Simulation summary

N12 predicts that AgAsBaO4 in Cmcm, #63 has an average electron effective mass of 0.39 m₀. SOGGA gives ScTi2InC in P4/mmm (remark: without LO-TO splitting) a maximum zone-center phonon frequency (no LO-TO splitting) of 641 cm-1. PBEsol predicts that Co3Ni in Pm-3m, #221 has an electronic DOS in a window of about ±0.4 eV centered on the Fermi energy of 1.065 states/eV per atom, a DOS spin polarization near E_F of -62.88 % and a largest on-site spin moment of 1.685 Bohr magnetons. PBEsol predicts that HgNa2S4Si in I-42m, #121 (-1.5% strain applied along the [110] axis) has a min. optical phonon freq. at Γ (imag. as negative) of 42.35 cm-1. LDA gives platinum diboride (PtB2) in Pmmn, #59 an average volume per atom of 9.7 A^3/atom. r2SCAN+D3(BJ)-ATM gives CsRbLiSb in P21/m a direction-averaged optical dielectric constant of 5.564 and a zero-frequency electronic refractive index (directional average) of 2.359. LDA (VWN) gives CaF4Pb in P4/mmm, #123 a hole conductivity effective mass (directional harmonic mean) of 2.361 m₀. HLE17 predicts that Cs2SbTe4Y in P2/m, #10 has a hole conductivity effective mass (directional harmonic mean) of 0.476 m₀.